Computed values

- bare wurtzite ZnO(10-10), ordered monolayer of the phosphonic acid C7H9O3P (R-PO(OH)2 → RPO3H* + H*, R = benzyl, H* on a surface anion), 2.39 × 10¹⁴ molecules/cm², 2 per cell: rev-vdW-DF2 (remark: this kind of calculation missed its lab check; protons moved, so the layer isn't quite the equation's product) adlayer thickness from the outermost atom of the uncoated surface to that of the adsorbates, disregarding hydrogen 5.2 Å
- amorphous-phase InGaZnO4, In atom (bonded to 5 O; 3.38 Å from the defect) at an O vacancy holding one H (charge -1; as H on metal; the missing O was bonded to 2 In and 1 Ga; nearest metals Ga at 2.1 Å, Ga at 2.3 Å, In at 2.6 Å, In at 2.8 Å and In at 3.5 Å): DFT (r2SCAN) (remark: such values missed their lab check, which had only other elements; a learned potential made the glass; it may ionize in a larger cell; metals trap two of the electrons, and in HSE06 such forms are almost never as stable as charge +1) ¹¹⁵In NMR quadrupolar coupling parameter C_Q -240 MHz, electric-field-gradient (EFG) asymmetry η 0.22
- the hcp Ru(0001) / 7.2 N atoms per nm² / CsCl-type RuAl(110) junction, listed from the bottom up, matched at 15:8 surface cells, strained by up to 2%, close-packed rows parallel: RPBE (remark: the same calculation in r2SCAN missed its lab check; an idealized interface; a lower structure may exist) interface-stack work of separation, weakest plane 2.39 J/m^2
- thermal TiSi2 ALD on Si-terminated C49-TiSi2(021) (a < c < b) using TiBr4/Si3H8 cycles, doses: 10 Pa for 2 s then 100 Pa for 10 s, with 5 s purges: a mean-field microkinetic model on r²SCAN+rVV10//rev-vdW-DF2 (worse than guessing on published processes) (remark: this model missed its lab check; some by-products' volatility is assumed; no growth of TiSi2; that may be false, as this functional puts deposition too far uphill) net number of Si atoms deposited per unit area per cycle at 100 °C 0.00 atoms/nm², net number of Ti atoms deposited per unit area per cycle at 100 °C 0.00 atoms/nm², net number of Si atoms deposited per unit area per cycle at 200 °C 0.00 atoms/nm², net number of Ti atoms deposited per unit area per cycle at 200 °C 0.00 atoms/nm², net number of Si atoms deposited per unit area per cycle at 300 °C 0.11 atoms/nm², net number of Ti atoms deposited per unit area per cycle at 300 °C 0.053 atoms/nm²
- reaction Co(CH3C(CH2)CH3)Cl* → CoCl* + CH3C(CH2)CH3* on Al/Co-terminated CoAl(110): harmonic transition-state theory on rev-vdW-DF2 (remark: this method missed its lab check on barriers; the saddle has no imaginary mode on a rigid slab; the program warned about an electronic state) log10 k_f(200 °C) in s⁻¹ 5.0, log10 k_f(300 °C) in s⁻¹ 6.3, log10 k_f(400 °C) in s⁻¹ 7.1
- a free-standing (-201) film of 10 cation layers cut from β (C2/m) Ga2O3, indexed on a 12.2 × 3.0 × 5.8 Å cell, bare: LDA on r²SCAN+rVV10 geometries (remark: not checked against measurements) surface energy γ (mean of both faces) 1.1 J/m^2, energy relative to the bulk β (C2/m) phase 150.3 meV per cation, unsigned vacuum potential jump ΔV_vac between opposite faces 0.00 eV
- tetragonal (P42/nmc) Hf0.5Zr0.5O2 co-doped with La on 3.12% and Ga on 3.12% of the cation sites, with compensating vacancies on 1.56% of the O sites, 0 GPa, Hf15Zr15LaGaO63 quasirandom supercell, single configuration: HSE06 on r²SCAN+rVV10 geometries (remark: the same calculation in r2SCAN+rVV10 missed its lab check) total energy relative to the ferroelectric orthorhombic phase (Pca21) 6.3 meV per formula unit
- fragmentation of surface-bound Al(CH3CH(CH2)CH3)I into AlI and CH3CH(CH2)CH3 adsorbates on the aluminum-terminated (110) facet of Al3Ta: RPBE//rev-vdW-DF2 activation barrier relative to the adsorbed reactant 0.75 eV
- an extra Cs atom in amorphous InGaZnO4, charge +1, mean over cells: DFT (r2SCAN) (remark: a learned potential made the glass) q_Bader(Cs) at the migration saddle 0.80 e, total spin moment at the transition state (TS) of the hop 0 μB, NN distance of Cs (migration transition state, TS) 2.62 Å, elastic strain energy of the glass network at the migration transition state 4.47 eV
- amorphous Al2O3 on amorphous SiO2, O atom (bonded to 1 Si at 1.60 Å and 1 Al at 1.71 Å with an angle of 119°; 3.6 Å from the defect's centre; 1.1 Å into the amorphous SiO2 from the interface) at interstitial H (charge -1; 1.5 Å into the amorphous Al2O3 from the interface) in a stack: hybrid DFT (HSE06) (remark: one small model of the interface) net charge on O from ground-state IAO population analysis -0.93 e
- P42/nmc HfO2 in which cerium atoms grouped on neighbouring sites replace 12.5% of the host cations, fully relaxed Hf28Ce4O64 supercell: r²SCAN+rVV10 (remark: the tetragonal cell is distorted, and is tetragonal only on average) volume per cation 34.09 Å3
- gas-phase dissociative ionization e⁻ + TaEtCl → TaEt⁺ (rearranged) + Cl + 2 e⁻: r²SCAN-D4//ωB97X-D3(BJ) (remark: not checked against measurements; a ground state's spin is unsure) thermochemical threshold E_th(0 K) 11.74 eV
- Mo(CO)6 on clean Ir(111), molecularly adsorbed at 0.98 per nm²: r²SCAN+rVV10 (remark: at best metastable, as a reacted form is lower in r2SCAN+rVV10) shortest Mo(adsorbate)-Ir(surface) bond length 2.83 Å, shortest C(adsorbate)-Ir(surface) bond length 1.91 Å, maximum adsorption-induced Mo–C bond length change 0.339 Å, maximum adsorption-induced C–O bond length change 0.032 Å
- unsupported 16-cation-layer (101) slab cleaved from ferroelectric o-Hf0.5Zr0.5O2 (Pca21), polar c axis, layer-by-layer Hf/Zr ordering, no adsorbates: r²SCAN+rVV10 (remark: not checked against measurements; it may have no barrier to the lower form; only metastable) average bond length d_avg in cation layer 13 counted from the face on the positive side of the polarization 2.123 Å, average bond length d_avg in cation layer 14 counted from the face on the positive side of the polarization 2.130 Å, average bond length d_avg in cation layer 15 counted from the face on the positive side of the polarization 2.107 Å, average bond length d_avg in cation layer 16 counted from the face on the positive side of the polarization 2.060 Å
- rearranged form of amorphous Si3N4 with NH2 and NH, after replacing 0.9 NH2 per nm² by Br, reaction NH2(surface) + 1/2 Br2(g) → Br(surface) + 1/2 N2(g) + H2(g), 1.16 nm² cell: HSE06//r²SCAN+rVV10 (remark: not checked against measurements; its edge-sharing tetrahedra may be unusually reactive; one patch of a glass that a learned potential made) mean energy change of the reaction on going from zero to this coverage 0.10 eV
- porous organosilicate glass (SiCOH) with two methyl groups to three Si (modelled as Si27C18O45H54), one Ne atom, at one cell's lowest site, centred 3 Å from the nearest atom of the undisturbed glass, closest contact Ne to H 2.99 Å: r²SCAN+rVV10 (remark: not checked against measurements; the glass is a bond-switching model) binding energy of the dissolved species in the host (free gas as zero, negative if bound) -0.11 eV, vibrational zero-point contribution to the solution energy E_sol 0.01 eV
- gaseous InMe2(OCH2CF3), name: dimethyl(2,2,2-trifluoroethoxo)indium: r²SCAN-D4//ωB97X-D3(BJ) (remark: not checked against measurements) vertical ionization energy 8.95 eV, adiabatic IE 8.47 eV, adiabatic electron affinity 0.87 eV, anion VDE 1.81 eV
- amorphous silicon oxycarbide with 9% C and no H (modelled as Si42C10O64), one NO molecule, at one cell's lowest site, centred 2.91 Å from the nearest atom of the undisturbed glass, closest contact N to O 2.97 Å: PBE0-D3(BJ) on r²SCAN+rVV10 geometries (remark: not checked against measurements; the glass is a bond-switching model; the search can miss sites where the gas takes an electron or reacts) binding energy of the dissolved species in the host (free gas as zero, negative if bound) -0.30 eV
- bare Cu(111), reaction pyrrole → C4H4N* + H* (by C-H scission), 0.88 nm² cell: RPBE//r²SCAN+rVV10 (remark: r2SCAN+rVV10 missed its lab check on barriers) E_TS − E_IS, with the adsorbed state as initial state (IS) 1.41 eV, apparent barrier (transition state vs. separated reactants) 1.78 eV
- initially bare RuAl(110), after adsorbing 23.9 F per nm², removal of one surface atom as Ru(g), 1.00 nm² cell: r²SCAN+rVV10 (remark: not checked against measurements; a rebuilt layer, which a real surface needn't reach; an upper bound; r2SCAN+rVV10's magnetism here may be an artefact) ΔE_removal at the most favorable site found, with any ligands drawn from the surface 6.32 eV
- bare (111)-oriented silver surface, ordered monolayer of the thiol C18H38S (R-SH → RS* + ½ H2, R = octadecyl), 3.97 × 10¹⁴ molecules/cm², 2 per cell: rev-vdW-DF2 (remark: this kind of calculation missed its lab check; without the metal adatoms that real thiolates bind) adlayer thickness from the outermost atom of the uncoated surface to that of the adsorbates, disregarding hydrogen 17.5 Å
- amorphous SiO2 with 4.1 OH/nm², reaction O-H* + Si2Cl6 → O-Si(SiCl3)Cl2* + HCl at a full inhibitor layer of (dimethylamino)trimethylsilane (bound by SiMe3(NMe2) + H* → SiC3H9* + C2H7N; 2.8 per nm²), 1.45 nm² supercell, gas pressure 10 Pa: transition-state theory on rev-vdW-DF2//r²SCAN+rVV10 (remark: not checked against measurements; one patch of a glass that a learned potential made; the slab has a lower form; with estimated vibrations) log k (base 10, k in s⁻¹) for the surface reaction from the adsorbed state at 400 °C -7.6
- an isolated pair of neutral C and F atoms, lowest electronic state found, relative to the separate atoms: scalar-relativistic Hartree-Fock (remark: not checked against measurements) interaction potential at an internuclear distance of 0.25 Å 840.6 eV, interaction potential at an internuclear distance of 0.3 Å 584.6 eV, interaction potential at an internuclear distance of 0.35 Å 423.9 eV, interaction potential at an internuclear distance of 0.4 Å 303.9 eV, interaction potential at an internuclear distance of 0.45 Å 216.0 eV, interaction potential at an internuclear distance of 0.5 Å 152.4 eV
- Ti(NH3)Br* → TiBr* + NH3* on N/Ti-terminated TiN(100): RPBE//rev-vdW-DF2 activation barrier relative to the adsorbed reactant 0.60 eV
- diamond (C), substitutional fluorine atom (F_C), net charge +2, 1 unpaired e⁻, 1E20 defects/cc, free-carrier scattering omitted: PBEsol (partly with r²SCAN force constants) + T-matrix and Boltzmann transport (remark: the same calculation in r2SCAN missed its lab check on dopants that give free carriers; leaves out scattering by the defect's spin or reorientation; from a small supercell, whose images affect the defect strongly; rough, as a distortion around the defect is nearly unstable; rough, as it relaxed to another structure than r2SCAN's; that move may be an artifact of one k-point) lattice thermal conductivity κ_L at 300 K for a boundary mean free path of 20 nm 62.8 W/mK, lattice thermal conductivity κ_L at 300 K for a boundary mean free path of 100 nm 166 W/mK, lattice thermal conductivity κ_L at 300 K for a boundary mean free path of 1000 nm 326 W/mK
- reaction Rh(cod)* → Rh(cyclo[CH2CH2CHCHCH2CHCHCH])* + H* on Rh(111) precovered with 4.0 N per nm², 1.01 nm² cell, cod: 1,5-cyclooctadiene: RPBE//rev-vdW-DF2 (remark: this method puts whole depositions too far uphill) reaction energy relative to isolated adsorbed species, without coadsorbate interactions 0.74 eV
- amorphous ternary oxide containing indium and gallium in a mole ratio of 3 to 1, O atom (bonded to 3 In; to 4 In without the defect; 3.30 Å from the defect) at an O vacancy (charge 0; the missing O was bonded to 2 In and 1 Ga; nearest metals Ga at 1.6 Å, In at 2.2 Å, In at 2.6 Å, Ga at 3.0 Å and In at 3.6 Å): DFT (r2SCAN) (remark: not checked against measurements; a learned potential made the glass; with the core hole its sign may differ) initial-state O 1s core-level binding energy shift relative to the O average in the defect-free film -0.21 eV, initial-state oxygen 1s core-electron binding energy minus that of the same atom without the defect -0.38 eV
- Cl⁻ production by DEA to gas-phase ClNO with NO as the neutral fragment: B2GP-PLYP-D3(BJ)//ωB97X-D3(BJ) (remark: not checked against measurements) thermochemical threshold E_th(0 K) -2.04 eV
- Ta (110), bare, reaction MoOCl4 → MoOCl3* + Cl*, 1.23 nm² supercell, gas pressure 10 Pa: transition-state theory on rev-vdW-DF2//r²SCAN+rVV10 (remark: this method missed its lab check on sticking probabilities; a lower, reacted state exists; an upper limit; no saddle was found) decadic logarithm of the reaction probability per incident molecule at 250 °C 0.0
- gas-phase reaction Ru(EtCp)Et(CO)2 + SiH4 → Ru(EtCp)H(CO)2 + SiH3Et: PBE0-D3(BJ) magnitude of the imaginary frequency at the transition state 550 cm^-1, length of the Si-H bond being cleaved at the first-order saddle point 1.609 Å, length of the Ru-C bond being cleaved at the first-order saddle point 2.872 Å, d(Ru-H) of the forming bond in the transition state 2.270 Å, d(C-Si) of the forming bond in the transition state 2.284 Å
- rutile TiO2 codoped with 4 In_Ti and 4 Sb_Ti per 8 f.u., zero-stress geometry in P-421m, lowest-energy atomic arrangement found, directions of the perfect rutile cell, taking a ≤ b: r²SCAN+rVV10 (remark: not checked against measurements) a-axis lattice constant 4.748 Å, unit cell parameter b 4.748 Å, unit cell parameter c 3.233 Å, cell volume per formula unit 36.45 Å3
- Ta(CO)2* dissociation to Ta(CO)* + CO* on TaSi2(10-12)-Si: harmonic transition-state theory on RPBE//rev-vdW-DF2 (remark: the barrier may be too low, as DFT didn't follow the whole path) log10 k_f(200 °C) in s⁻¹ 5.7, log10 k_f(300 °C) in s⁻¹ 6.9, log10 k_f(400 °C) in s⁻¹ 7.7